First-principles data

Q: What does HSE06 give for the (1 0 0) facet of TiVO4 in I41md, No. 109 (9.7 Å slab)?
A: The magnetic moment is 0.17 μB/atom.

Task: estimate the PET-OMat-S (machine-learned potential) result for Sc3Ni3LiZn2Al3 in Imm2, No. 44.
Answer: shear modulus (Hill average) 46.03 GPa, Young's modulus (Hill average) 119.8 GPa, highest zone-centre vibration of the computed cell 434.7 cm⁻¹, energy of mixing from ScNiZnAl and ScNiLiAl in the F-43m structure -8.999 meV/atom, Poisson's ratio (Hill average) 0.301 and longitudinal speed of sound in a polycrystal 5.726 km/s

Q: What does vdW-DF give for the (010) surface of Mg5SSe4 in Immm (5.4 Å film) (remark: doubtful: it includes the strain energy of another functional's geometry)?
A: The surface energy is 0.35 J/m2.

Q: What does LDA give for the (11-20) facet of RuIr3 in R-3m, No. 166 (8.1 Å slab) (remark: doubtful: it includes the strain energy of another functional's geometry)?
A: The surface energy is 3.98 J/m2.

Task: estimate the HSE06 result for Mg3La3AuIn2 in P31m, No. 157.
Answer: density of states within about 0.4 eV of the Fermi level 0.689 states/eV per atom

Q: What does vdW-DF-C09 give for the (1 0 0) facet of AgCu in P4/nmm, No. 129 (5.7 Å slab)?
A: The work function is 4.20 eV.

Task: estimate the HSE06 result for a Nb dopant on a Co site in CsCl-type cobalt monosilicide (x_Nb = 12.5%) (remark: doubtful).
Answer: net spin moment of the cell 5.108 μB and largest spin moment on one atom 1.157 μB

Task: estimate the HSE06 result for the (101) surface of IrNiSn4 in P4/mmm (10.9 Å film) (remark: doubtful: it includes the strain energy of another functional's geometry).
Answer: surface energy 0.76 J/m2

Q: What does PBEsol give for the (11-20) surface of RhCo3Pt in R3m (6.5 Å film)?
A: The magnetic moment is 1.26 μB/atom.

Q: What does r²SCAN give for the (1 0 0) facet of SrCu2SiS4 in I-42m, No. 121 (6.1 Å slab)?
A: The electron affinity is 3.32 eV.

Task: estimate the EAM (force field) result for the (11-20) facet of Ti3Cu4Al2 in P-3m1, No. 164 (8.5 Å slab).
Answer: surface energy 1.36 J/m2

Q: What does PBEsol give for ZnAlGaSiAs4 in I-4, No. 82?
A: The hole mass (harmonic mean over directions) is 0.170 m_e, the shear modulus (Hill average) is 42.40 GPa, the Young's modulus (Hill average) is 106.5 GPa, the highest zone-centre vibration of the computed cell is 382.6 cm⁻¹, the energy of mixing from ZnGa2SiAs4 and ZnAl2SiAs4 in the I-42m structure is 1.151 meV/atom and the Poisson's ratio (Hill average) is 0.257.

Task: estimate the LDA result for an As dopant on a Te site in Cu2CdGeSe2Te2 in Fmm2, No. 42 (site fraction 1/8).
Answer: density of states within about 0.4 eV of the Fermi level 0.260 states/eV per atom

Task: estimate the HSEsol result for Ti3Ni4Ge2Si2 in C2/m, No. 12.
Answer: calculated gap between filled and empty levels 0.000 eV

Q: What does PBEsol+DMFT give for S substituting for P (4-fold site) in Sr2MnPt7P3 in F222 (1 in 6)?
A: The largest lasting moment of a d shell in the paramagnet is 4.170 μB and the largest instantaneous moment of a d shell is 4.239 μB.

Q: What does PBEsol give for the (1 0 0) facet of Rb2NiBr5 in I4mm, No. 107 (7.4 Å slab)?
A: The magnetic moment is 0.12 μB/atom.

Task: estimate the HSE12 result for the (1 1 1) facet of potassium polonide (K2Po) in Fm-3m, No. 225 (4.8 Å slab).
Answer: calculated band gap 2.45 eV

Task: estimate the HSE06 result for the (10-10) facet of LaIr in P63/mmc, No. 194 (15.4 Å slab).
Answer: work function 2.08 eV

Task: estimate the HSE06 result for the (0 1 0) facet of Ba2HfOS3 in Immm, No. 71 (7.5 Å slab).
Answer: calculated band gap 2.04 eV

Q: What does WC give for a Fe dopant on a Cu site in RhCuSe4 in P2/m, No. 10 (site fraction 1/4)?
A: The density of states within about 0.4 eV of the Fermi level is 0.390 states/eV per atom, the spin polarisation near the Fermi level is -29.20 %, the net spin moment of the cell is 2.96 μB and the largest spin moment on one atom is 2.881 μB.

Task: estimate the HSE06 result for GdCu2In in Fm-3m.
Answer: calculated band gap 0.00 eV

Q: What does LDA give for a Lu dopant on a Ca site in PbFCl-type calcium hydride chloride in P4/nmm, No. 129 (site fraction 1/8) (remark: doubtful: the moment doesn't fit the electron count, so bands are partly filled on this k-mesh)?
A: The net spin moment of the cell is 0.775 μB and the largest spin moment on one atom is 0.235 μB.

Q: What does PBEsol give for FeCo3PtNi3 in P2/m, No. 10?
A: The lattice constant a is 5.029 Å, the lattice constant b is 3.510 Å and the lattice constant c is 5.067 Å.

Task: estimate the r²SCAN+D3(BJ)-ATM result for a neutral Al antisite on the Ru site (next to 6 Al, 2 P and 6 Ru) in Ru6Al5P in Immm, No. 71 (24-atom cell, μi = μi(pure element)).
Answer: formation energy -0.07 eV